We ran DFT-HSE06 on BeTe (beryllium telluride) (space group P4₂/mnm, tetragonal) and found that its calculated bandgap is 2.63 eV. As measured, BeTe (F-43m) has a band gap of 2.8 eV.
We ran HSE06+D3(BJ) on ordered In₀.₅Ga₀.₅Se₀.₂₅S₀.₅Te₀.₂₅ (space group Cm, monoclinic) and found that its reciprocal of the direction-averaged inverse hole effective mass is 0.290 m_0, its G_VRH is 20.56 GPa, its polycrystalline Young's modulus (Hill) is 51.65 GPa, its ω_max(Γ) of the simulation cell is 336.9 cm^-1, its excess enthalpy over a mechanical mixture of Cm In₂Ga₂Se₃Te and Cm In₂Ga₂S₃Te is -0.541 meV atom⁻¹ and its Poisson's ratio ν_H in the Hill approximation is 0.256.
When WPd₂Ag (space group P4/mmm, tetragonal) ((001)-plane biaxial strain: +1.5%) is calculated with DFT (LDA), the N(E) within ~0.2 eV of E_F is 0.463 states/eV per atom and the Fermi-surface average of v_F is 5.529 10⁵ m/s.
We ran PET-MAD-S 1.6 (machine-learned potential) on tetragonal molybdenum digermanide (under +1.5% shear between [001] and [100]) and found that its total energy per atom referenced to zero strain is 1.591 meV atom⁻¹ and its shear stress σ_s is 2.269 GPa.
When CoAuIn₃ (space group P3m1, trigonal) (under an applied pressure of 3 GPa) is calculated with DFT-r2SCAN, the ρ_0 × λ (∥ c) is 31.52 10⁻¹⁶ Ω m².
When CdPb₃Sn₂S₆ (space group Pm, monoclinic) (under an applied pressure of 1.5 GPa) is calculated with DFT-PBEsol, the lattice parameter along the a axis is 5.781 Å, the unit-cell parameter b is 4.024 Å, the length of lattice vector c is 12.14 Å, the mass density is 6.844 g/cm³, the mean distance to the closest neighbouring atom is 2.783 Å and the minimum distance from Sn to its nearest neighbors is 2.743 Å.
When Au₂N₂C₂SO (space group Pm, monoclinic) ((001)-plane biaxial strain: +1%) is calculated with HSE06+D3, the calculated bandgap is 2.99 eV.
When BaZnO₂ (barium zincate) (space group P3₁21, trigonal) (under uniaxial strain of -2% in the [1-100] direction) is calculated with rigid-ion Morse (force field) (remark: without LO-TO splitting), the ω_max(Γ) is 729 cm^-1.
We ran PET-MAD-S 1.6+D3(BJ) (machine-learned potential) on NaLi3Te2 (space group P-4m2) (remark: without LO-TO splitting) and found that its ω_max(Γ) is 360 cm^-1.
When Nb₂B (space group R3m, rhombohedral) is calculated with DFT-PBEsol, the mean atomic volume is 13.9 Å³ per atom.
We ran HSE12s on Ti₄MoCu₃ (space group P4/mmm, tetragonal) and found that its calculated bandgap is 0.00 eV.
We ran HISS on TaPt₂S₅Te (space group Cm, monoclinic) and found that its N(E) within ~0.4 eV of E_F is 0.152 states/eV per atom.